First-principles data

MgIrCoAl in F-43m was studied in PET-OMat-S (machine-learned potential), where its B0 equals 155 GPa. Ba₄Bi₂S in C2/m was studied in WC, where its volume per atom equals 40 Å^3/atom. the TaNiGa(10-10) surface in P-62m (thickness t = 16.3 Å) was studied in DFT-r2SCAN, where its surface energy per unit area equals 2.7 J/m2. Within DFT-r2SCAN, a Cd-on-Cu substitution (CdCu) (next to 2 Al, 6 Cu and 4 Pt) in Pt₄Cu₅Al in P-1 (substitution level 1/15) is found to have an average DOS within approximately ±0.4 eV of the Fermi level of 0.326 states/eV per atom. Within r²SCAN+D3(BJ)-ATM+SOC, an Ag-on-Au substitution (AgAu) (next to 12 Au) in RhAu₇ in Fm-3m (substitution level 1/28) is found to have a substitution energy of -0.3 eV. ordered CuI₀.₂₅Cl₀.₇₅ in P-43m was studied in SevenNet-0 (machine-learned potential), where its GH equals 10.09 GPa, its modulus of elasticity (Hill average) equals 28.48 GPa, its Γ-point frequency of the computational cell's topmost phonon branch equals 220.5 1/cm, its E_mix (ref. CuI and CuCl, both F-43m) equals 13.10 meV per atom, its VRH Poisson's ratio equals 0.412 and its isotropic aggregate VP equals 3.800 km s⁻¹. A neutral Ag vacancy (VAg) (14-fold site) in Sc₄ZrAg₃ in P4/mmm (32-site supercell) was studied in r²SCAN+SOC, where its average DOS within approximately ±0.4 eV of the Fermi level equals 1.026 states/eV per atom. Ba₂SO in P-4m2 was studied in BEEF-vdW, where its volume per atom equals 34 Å^3/atom. the LaAlSi₂(11-20) surface in P-3m1 (thickness t = 4.2 Å) was studied in DFT-r2SCAN, where its surface energy per unit area equals 1.0 J/m2. the V₂Rh₃(010) surface in Immm (thickness t = 7.1 Å) was studied in optB88-vdW, where its average DOS within approximately ±0.2 eV of the Fermi level equals 1.229 states/eV per atom. the Ni₂CuAl₃(110) surface in P4/mmm (thickness t = 8.2 Å) was studied in mTASK, where its calculated band gap equals 0.0 eV. Within DFT (LDA), Sb₂SSeTe in Cm (remark: doubtful: it includes the strain energy of another functional's geometry) is found to have a formation energy from the elements of -0.2 eV atom⁻¹.